intermetallic TiFe3Ga2 (space group #123) | PET-OMat-S (machine-learned potential) | mean atomic volume 12 Å³/atom
HfZrGe2O8 (space group #6) | MS2 (remark: doubtful: it includes the strain energy of another functional's geometry) | ΔH_f -2.6 eV per atom
intermetallic Ta3NbRu3Co (space group #38), +4.5% [100]/[001] shear strain | r2SCAN | mean nearest-neighbor separation 2.586 angstrom | smallest first-neighbour distance of tantalum 2.495 angstrom | maximum first-shell bond length around tantalum 3.187 angstrom
intermetallic V2PdAu (space group #123) | MS1 | ΔH_f -0.2 eV per atom
intermetallic LiTiIrSn (space group #216) | BLYP | electron band mass 0.90 m_0
stibnite Sb2S3 (space group #62), +0.75% biaxial strain parallel to (100) | r2SCAN+D3(BJ) | electron band mass 0.42 m_0
Sn2VSe5S (space group #8) | rev-vdW-DF2 | mean atomic volume 24 Å³/atom
CuGeBi2 (space group #122) | MACE-MPA-0 (machine-learned potential) | K_0 44 GPa
LiAgIn2Se4 (space group Aem2) | HSE06 (remark: doubtful: it includes the strain energy of another functional's geometry) | E − E(I-4 ordering) 43.19 meV/atom
intermetallic MoCu5 (space group #65) | PET-OMat-S (machine-learned potential) | mean atomic volume 13 Å³/atom
Sc4Sb2PSe (space group #123), fixed Sc4As2PSe cell | PET-OMat-S (machine-learned potential) | C44 26.88 GPa | Poisson's ratio from the Hill-averaged bulk and shear moduli 0.303 | longitudinal sound velocity v_l (polycrystalline) 5.830 km s⁻¹ | polycrystalline transverse sound velocity 3.101 km s⁻¹ | Debye characteristic temperature from elastic data 379.3 K
intermetallic TiMo3 (space group #225), +1% biaxial strain parallel to (111) | EAM (force field) | mean atomic volume 16 Å³/atom